DFT results

ZnMoO$_{4}$ (C2/m, #12), Cl incorporated on the O sublattice (Cl$_{O}$) (site 3 of 5), 1-in-16 replacement | r2SCAN (remark: doubtful: two programs disagree under PBEsol) | maximum atom-resolved spin moment 0.490 μ_B
Li$_{2}$PtBr$_{6}$ (P-31m, #162), 2D form, 3 layers thick | HSE12s | electron affinity χ 4.97 eV